When a substitutional N impurity at the O site in SrAs2O6 (space group P-31m) is calculated with HSE06, the donor level (0/+) above E_v is 1.29 eV, the donor level (0/+) below E_c is 4.30 eV, the acceptor level (-/0) above E_v is 3.09 eV and the acceptor level (-/0) below E_c is 2.50 eV.

We ran r²SCAN+rVV10 on the (011) surface of Th(C2O4)2·2H2O (space group C2/c) (ending in 4 O over O, from the bulk band edges) and found that its electron affinity is 3.79 eV.

We ran r²SCAN with HSE06 band edges on Si vacancy in CaMg3SiN4 (space group I41/a) (in the growth that favours it most) (remark: further charges may be stable) and found that its formation energy with the Fermi level at midgap is 6.41 eV.

When a substitutional Cl impurity at the O site in ilmenite-type zinc metatitanate is calculated with HSE06 (remark: further charges may be stable), the ZPL position for hole capture by a center of charge 0 is 3.93 eV, the d_FC (hole capture, initial charge state 0) is 1.03 eV, the average phonon energy ⟨ħω⟩ for hole trapping at a defect of charge 0 is 69 meV, the lower-bound estimate of the Huang–Rhys parameter S for hole trapping in charge state 0 is 15.0, the classical activation barrier to radiationless hole capture at a centre of charge 0 is 2.02 eV and the emission peak energy for radiative hole capture in charge state 0 is 2.89 eV.

When the (001) ZnIn2SnSb4 surface (space group I-42m) (outermost layer a half-occupied layer of Sb, subsurface ZnSn, from the bulk band edges) is calculated with HSE06, the electron affinity is 4.52 eV.

We ran r2SCAN on the (001) Zn2Si2SbAs3 surface (space group C2) (outermost layer a half-occupied layer of Sb, subsurface Zn, from the bulk band edges) and found that its IP is 4.67 eV.

When the (10-10) KZnSb surface (space group P63/mmc) (outermost layer Zn (out of ZnSb), subsurface Sb (out of ZnSb) and 2 K, from the bulk band edges) is calculated with HSE06, the IP is 3.00 eV.

We ran r2SCAN on the (10-11) BaLaPt2Zn2 surface (space group P-3m1) (outermost layer a half-occupied layer of Ba, subsurface Zn) and found that its outward relaxation of surface Ba atoms relative to the slab center is -0.17 angstrom.

We ran HSE06 on the O vacancy in CdI2-type nickel dioxide and found that its double acceptor level (2-/-) above E_v is 1.93 eV and its double acceptor level (2-/-) below E_c is 0.55 eV.

We ran r²SCAN with HSE06 band edges on Si vacancy in NaCa2Si3O8(OH) (space group P-1) (site 2i at 0.15 0.55 0.78) and found that its double donor level (+/2+) above E_v is 1.26 eV, its double donor level (+/2+) below E_c is 5.50 eV, its donor level (0/+) above E_v is 1.84 eV, its donor level (0/+) below E_c is 4.92 eV, its acceptor level (-/0) above E_v is 2.49 eV and its acceptor level (-/0) below E_c is 4.27 eV.

We ran r²SCAN with HSE06 band edges on Cd vacancy in HgCdO2 (space group R-3m) (remark: further charges may be stable) and found that its transition level (2-/0) above E_v is 0.79 eV and its transition level (2-/0) below E_c is 1.12 eV.

When the (10-11) Ti5C4N surface (space group R-3m) (outermost layer a half-occupied layer of Ti, subsurface C, Ti, C, Ti, C, Ti and C) is calculated with r2SCAN, the work function φ is 3.66 eV.

When GeSiSe3 (space group P-31m) is calculated with r²SCAN+rVV10, the exfoliation energy is 20.3 meV/Å², the E_exfol/atom is 71 meV per atom, the exfoliation energy for a more favorable stacking order is 21.4 meV/Å², the monolayer density of states at the Fermi level is 0.48 per eV per atom and the Φ_monolayer is 5.38 eV.

We ran HSE06 on the (210) tetragonal barium titanate surface (space group P4mm) (outermost layer a half-occupied layer of BaO, subsurface TiO2, from the bulk band edges) and found that its electron affinity is 2.58 eV. As measured, BaTiO3 (P4mm) has an electron affinity of 3.82 eV.

We ran r²SCAN+rVV10 with HSE06 band edges on the Li vacancy in Li2HPO3·H2O (space group P21/c) (4e (0.31, 0.16, 0.44), μ_i from equilibrium with the host's decomposition phases) (remark: further charges may be stable) and found that its formation energy with the Fermi level at midgap is 0.66 eV.

When N on O's site next to interstitial F in monoclinic ZrO2 (space group P21/c) is calculated with PBE0 (remark: N_O–F_i(+3) can rearrange into a lower defect; the host may rearrange around N_O–F_i(+3); N_O–F_i can rearrange into a lower defect), the metastable triple donor level (2+/3+) above E_v is 2.34 eV.

We ran r2SCAN on a substitutional C impurity at the Si site complexed with a substitutional C impurity at the N site in β-silicon nitride and found that its metastable double acceptor level (2-/-) above E_v is 4.17 eV and its metastable triple acceptor level (3-/2-) above E_v is 3.96 eV.

When VSbSe4 (space group C2/m) is calculated with r²SCAN+rVV10, the ionisation energy of the monolayer is 5.93 eV, the monolayer electron affinity is 5.43 eV, the vertical distance between the top and bottom atoms of a layer is 3.08 angstrom, the bulk layer spacing d is 6.10 angstrom and the closest atomic contact between neighboring layers is 3.67 angstrom.

We ran r2SCAN on a dilute Te solute in scandium monogermanide (space group Cmcm) (remark: it replaces Ge) and found that its ΔH_sol at saturation is 1.71 eV and its relaxation volume ΔV_rel is 10.2 Å³ per solute atom.

We ran r²SCAN+rVV10 on the (010) MgZnSe2 surface (space group Pmn21) (outermost layer ZnSe, subsurface ZnSe, from the bulk band edges) and found that its IP is 6.39 eV.

We ran HSE06 on the (102) Zn2TeSe surface (space group I-42d) (outermost layer Zn, subsurface Zn2Te2Se2, from the bulk band edges) and found that its IP is 5.88 eV.

We ran HSE06 on Se vacancy in MgPSeS2 (space group C2/m) and found that its double donor level (+/2+) above E_v is 0.14 eV, its double donor level (+/2+) below E_c is 3.31 eV, its donor level (0/+) above E_v is 0.31 eV and its donor level (0/+) below E_c is 3.14 eV.

When CaLaFe2O6 (space group Pmn21) is calculated with r²SCAN+U, the on-site magnetic moment m_Fe is 3.76 μB.

When an oxygen–aluminum divacancy in θ-alumina (space group C2/m) is calculated with HSE06 (remark: v_Al(-3) may not be converged), the pair binding energy (V_{Al}^{3-} + V_{O}^{2+} → (V_{Al}–V_{O})^{-}, positive = bound) is 4.57 eV, the pair binding energy (V_{Al}^{3-} + V_{O}^{+} → (V_{Al}–V_{O})^{2-}, positive = bound) is 2.89 eV and the pair binding energy (V_{Al}^{3-} + V_{O}^{0} → (V_{Al}–V_{O})^{3-}, positive = bound) is 0.26 eV.